Simulation summary

r2SCAN+rVV10 predicts that Sc4HgS2 in Cmcm has a modulus of elasticity in shear of 47 GPa and a Young's modulus (Y) of 121 GPa. r2SCAN+U ΔSCF, scaled to measurement predicts that TlLaP2S6 in P21/c has a first 4f-to-5d absorption energy E_abs of Ce(III) of 3.36 eV and a photon energy of Ce(III) 5d-4f luminescence of 2.84 eV. r²SCAN gives La6MoO12 in R-3 a K0 of 130 GPa. a fit to the RPA's screening (on r2SCAN's bands) predicts that AgCd2InSe4 in I-42m has an inverse screening length of 1.17 Å⁻¹. r²SCAN predicts that Ti2Nb3C5 in Immm has a total magnetic moment per atom of 0.0 Bohr magnetons per atom. HSE06 predicts that GaAlAsP in R3m has a calculated energy band gap of 2.1 eV. r2SCAN+rVV10 predicts that Zr2Pd in Fd-3m has a K0 of 127 GPa. r²SCAN predicts that YFe2Ga in Pmma has a calculated energy band gap of 0.0 eV. r²SCAN gives nickel in an interstitial position (Ni_i) in Lu2O3 in Ia-3 a single-atom nickel binding energy in the host of -3.39 eV, a change in cell volume induced by one extra nickel atom of 11.3 Å3 and a Ni-induced change in net cell magnetic moment (one atom added) of 0.00 Bohr magnetons. HSE06 predicts that alpha-SnF2 has a calculated energy band gap of 3.8 eV. r²SCAN gives Cu3HfTe4 in P-43m a formation energy of -0.4 eV/atom. r²SCAN gives CsHgTe in Immm a modulus of elasticity in shear of 9 GPa and a Young's modulus (Y) of 22 GPa.